{"formula": "calcium (111) deposited on YNi2 (110), lattice match 4", "xc": "r²SCAN+rVV10", "W_sep [J/m^2]": 2.33, "shortest film–substrate distance [Å]": 2.70, "Φ(Ca) − Φ(YNi2) [eV]": -0.918}
{"formula": "Fm-3m Li3Sb(110) on Fm-3m K2S(110), fit 3", "xc": "r²SCAN+rVV10", "W_sep [J/m^2]": 0.586, "shortest film–substrate distance [Å]": 2.26, "interface dipole barrier [eV]": 2.57}
{"formula": "Nb3Se4 (10-10) deposited on cadmium metaarsenate (10-10)", "xc": "r²SCAN+rVV10", "shortest film–substrate distance [Å]": 1.91, "interface dipole barrier [eV]": -2.69}
{"formula": "bcc tungsten (100) deposited on tantalum pentoxide (111)", "xc": "r²SCAN+rVV10", "remark": "this method failed a lab check: work of separation", "W_sep [J/m^2]": 3.02}
{"formula": "barium selenide (100) deposited on manganese(II) fluoride (110)", "xc": "r²SCAN+rVV10", "W_sep [J/m^2]": 0.601, "shortest film–substrate distance [Å]": 2.83, "interface dipole barrier [eV]": -1.18}
{"formula": "strontium titanate (110)/bismuth metasilicate (110) junction", "xc": "r²SCAN+rVV10 with HSE06 band edges", "valence-band offset (SrTiO3 minus Bi2SiO5) [eV]": -0.177, "conduction-band offset (SrTiO3 minus Bi2SiO5) [eV]": -0.579}
{"formula": "barium fluoride (111) deposited on aluminum phosphide (110)", "xc": "r²SCAN+rVV10", "W_sep [J/m^2]": 1.11, "shortest film–substrate distance [Å]": 1.78, "interface dipole barrier [eV]": -2.85}
{"formula": "Ta3N", "sg": "C2/c", "xc": "r²SCAN", "magnetic moment per atom [μ_B/atom]": 0.00}